First-principles data

r2SCAN meta-GGA predicts that V₆WRu [Amm2] has a shear modulus μ of 55.6 GPa, a Young's modulus of 154 GPa, a Poisson's ratio (μ) of 0.39, a density ρ of 9.07 g/cm3, a bulk modulus under hydrostatic loading of 226 GPa and a universal anisotropy of 1.1.
r2SCAN meta-GGA predicts that RbNdP₄O₁₂ [C2/c] has a shear modulus μ of 28.0 GPa, a Young's modulus of 65.2 GPa, a Poisson's ratio (μ) of 0.16, a density ρ of 3.59 g/cm3, a bulk modulus under hydrostatic loading of 31.2 GPa and a universal anisotropy of 0.58.
r2SCAN meta-GGA predicts that Mn₂Rh₃Si [Cmmm] has a shear modulus μ of 95.8 GPa, a Young's modulus of 248 GPa, a Poisson's ratio (μ) of 0.29, a density ρ of 9.16 g/cm3, a bulk modulus under hydrostatic loading of 199 GPa and a universal anisotropy of 0.06.
r2SCAN meta-GGA predicts that HfFe₄Si₂ [Pnnm] has a shear modulus μ of 82.8 GPa, a Young's modulus of 213 GPa, a Poisson's ratio (μ) of 0.29, a density ρ of 8.37 g/cm3, a bulk modulus under hydrostatic loading of 164 GPa and a universal anisotropy of 1.9.